First-principles data

the Al2GaMn (100) surface in I4/mmm (5.6 Å film) was studied in r²SCAN, where its average nearest-neighbor distance ⟨d_NN⟩ equals 2.707 angstrom, its film thickness measured between the outermost atomic centers equals 4.094 angstrom and its minimum nearest-neighbour distance equals 2.686 angstrom.